Q: What does r2SCAN meta-GGA give for a Zn atom (bonded to 4 O; 3.11 Å from the defect) at an O vacancy (charge 0; the missing O was bonded to 2 In and 1 Ga; nearest metals In at 1.3 Å, In at 1.9 Å, Ga at 2.6 Å, Zn at 3.1 Å and In at 3.9 Å) in amorphous mixed oxide of indium, gallium and zinc in the atomic proportions 4:1:1 (remark: not checked against measurements; a learned potential made the glass; with the core hole its sign may differ)?
A: The initial-state Zn 1s core-level binding energy shift relative to the Zn average in the defect-free film is -0.18 eV and the change in the atom's initial-state Zn 1s binding energy on introducing the defect is 0.01 eV.

Task: estimate the PBEsol ΔSCF on r2SCAN+rVV10 geometries result for a C atom (in C3H7O; bonded to H, O and 2 C) of reacted iPrOH (split into C3H7O (on Zn) and H (on O)) on hydroxylated wz-ZnO(0001) (5.6 μ-OH nm⁻²) (at a coverage of 0.92/nm²) (remark: the slab has an unscreened polarization field; the slab's own field lowers the top's lines by roughly 0.2 eV against the substrate's; other products may be lower).
Answer: binding energy E_b of the carbon 1s level with respect to the vacuum level of the surface without adsorbates (calibrated to one measured line) 289.63 eV